{"compound": "F* on Al/Cu-terminated η2-CuAl(001) (b < c < a)", "system": "1.23 nm² cell", "method": "r²SCAN+rVV10//rev-vdW-DF2", "remark": "not checked against measurements", "mean reaction energy per adsorbate for forming the adlayer from F₂(g), at 0.8 nm⁻² [eV]": -4.80, "mean reaction energy per adsorbate for forming the adlayer from F₂(g), at 2.4 nm⁻² [eV]": -4.72, "mean reaction energy per adsorbate for forming the adlayer from F₂(g), at 4.1 nm⁻² [eV]": -4.63}
{"compound": "an adlayer of Al(CH3) on Al-terminated Ni2Al3(10-11)", "system": "1.21 nm² cell", "method": "optB88-vdW//rev-vdW-DF2", "remark": "not checked against measurements", "mean energy of formation per adsorbate from Al(s), CH₄(g) and H₂(g) at 0.8 per nm² [eV]": -0.17, "mean energy of formation per adsorbate from Al(s), CH₄(g) and H₂(g) at 4.1 per nm² [eV]": -0.16, "mean energy of formation per adsorbate from Al(s), CH₄(g) and H₂(g) at 5.8 per nm² [eV]": -0.17, "mean energy of formation per adsorbate from Al(s), CH₄(g) and H₂(g) at 8.3 per nm² [eV]": -0.10, "mean energy of formation per adsorbate from Al(s), CH₄(g) and H₂(g) at 9.1 per nm² [eV]": 0.10, "mean energy of formation per adsorbate from Al(s), CH₄(g) and H₂(g) at 9.9 per nm² [eV]": 0.27}
{"compound": "atomic O adlayer on the Al/Cu-terminated θ-CuAl₂(101) surface", "system": "1.41 nm² cell", "method": "RPBE//rev-vdW-DF2", "remark": "not checked against measurements; lies above a mixture of thinner and denser layers in rev-vdW-DF2", "mean reaction energy per adsorbate for forming the adlayer from O₂(g), at 2.1 nm⁻² [eV]": -3.57, "mean reaction energy per adsorbate for forming the adlayer from O₂(g), at 4.3 nm⁻² [eV]": -3.50}
{"compound": "P adlayer on the mixed Al/Ru-terminated RuAl(110) surface", "system": "1.01 nm² cell", "method": "rev-vdW-DF2", "remark": "not checked against measurements; at best metastable in rev-vdW-DF2", "adsorbate formation energy averaged over the layer, 16.8 nm⁻², with chemical potentials set by PH₃(g) and H₂(g) [eV]": -0.82}
{"compound": "an adlayer of Cp on Si/Ti-terminated Ti5Si3(0001)", "system": "1.44 nm² cell", "method": "r²SCAN+rVV10//rev-vdW-DF2", "remark": "not checked against measurements; the surface itself rearranges; a forced packing, past saturation; run without spin, with rev-vdW-DF2's change with spin added", "adsorbate formation energy averaged over the layer, 4.9 nm⁻², with chemical potentials set by CH₄(g) and H₂(g) [eV]": 6.11}
{"compound": "an adlayer of atomic O on Al-terminated D023-ZrAl3(110)", "system": "1.47 nm² cell", "method": "rev-vdW-DF2", "remark": "not checked against measurements; the surface itself rearranges", "mean reaction energy per adsorbate for forming the adlayer from O₂(g), at 21.1 nm⁻² [eV]": -4.62, "mean reaction energy per adsorbate for forming the adlayer from O₂(g), at 21.8 nm⁻² [eV]": -4.61}